Ir3NiAu (P2/c), 2 + 2 superlattice | PBEsol (remark: doubtful) | magnetic moment 0.00 Bohr magnetons per atom
orthorhombic IrNi<sub>3</sub> (No. 44) | r²SCAN | theoretical band gap E<sub>g</sub> 0.00 eV